{"formula": "Sn3PtS8", "sg": "P-1, No. 2", "case": "Cl_S (site 1 of 4), substitution level 1/16", "xc": "optB88-vdW", "remark": "doubtful", "calculated largest energy gap near the Fermi level [eV]": 0.831}